Computed values

ZnGaAsO (Pca21) by DFT (PBEsol) → bulk modulus K 89 GPa
KNa2Au3SbP (R3m, No. 160) by SOGGA → bulk modulus K 34 GPa
potassium barium antimonide KBaSb (F-43m, No. 216) by DFT (PBEsol) → bulk modulus K 21 GPa
K3Sc3Se2STe3 (Cm, No. 8) by PET-MAD-S 1.6 (machine-learned potential) → bulk modulus K 38 GPa